Q: What does SCAN give for W2GaSi3 [P4mm]?
A: The density of states within about 0.2 eV of the Fermi level is 0.319 states/eV per atom.